Simulation summary

C10H18O6 [P21/c] was studied in r²SCAN+rVV10, where its elastic stiffness constant C44 equals 12.6 GPa, its elastic stiffness constant C55 equals 13.3 GPa, its elastic stiffness constant C66 equals 5.9 GPa, its elastic stiffness constant C15 equals 3.2 GPa, its elastic stiffness constant C25 equals -4.4 GPa and its elastic stiffness constant C35 equals -10.0 GPa.
Zn₄Au₅Ca₂ [Immm, #71] was studied in DFT (r2SCAN), where its width of the photon-energy range with hyperbolic dispersion equals 0.00 eV and its mean interband ε″ (800–2500 nm) equals 45.
C₂₀H₂₀CoN₆O₁₀ [P-1, #2] was studied in r²SCAN+rVV10, where its energy separation to the next valence band of the same spin equals 0.07 eV and its energy separation between the spin-up and spin-down valence-band maxima equals 0.38 eV.
Ga₂In₅Ca₄ [P2/m, #10] was studied in DFT (r2SCAN), where its ΔHf equals -0.5 eV/atom.
MnSe2 [Cmce] was studied in r²SCAN+rVV10, where its g(EF) equals 0.26 per eV per atom.
CH₃EuO₇S [P4₁, #76] was studied in r²SCAN+rVV10, where its bulk modulus B equals 62 GPa.
VRb₂F₆ [Immm, #71] was studied in r²SCAN+U, where its ΔE_hull equals 12 meV atom⁻¹ and its mass density equals 3.60 g/cm³.
Zn₂AuAg₈ [C2/m, #12] was studied in DFT (r2SCAN), where its g(EF) equals 0.25 per eV per atom.
NdSmO2Se [P3m1] was studied in DFT (r2SCAN) (remark: 4f levels left out), where its ΔE_hull equals 3 meV atom⁻¹ and its mass density equals 7.05 g/cm³.
Mn₃MgI₈ [R-3m, #166] was studied in r²SCAN+U+rVV10, where its ΔE_hull equals 0.0 meV atom⁻¹, its mass density equals 4.89 g/cm³ and its DFT+SOC formation energy equals -0.923 eV/atom.
V5RhPt4 [P4/mmm] was studied in DFT (r2SCAN), where its elastic stiffness constant C11 equals 461 GPa, its elastic stiffness constant C12 equals 44.1 GPa, its elastic stiffness constant C13 equals 150 GPa, its elastic stiffness constant C33 equals 407 GPa, its elastic stiffness constant C44 equals 151 GPa and its elastic stiffness constant C66 equals 63.5 GPa.
GaSeBr₇ [Pc, #7] was studied in hybrid DFT (HSE06), where its computed electronic band gap equals 3.1 eV.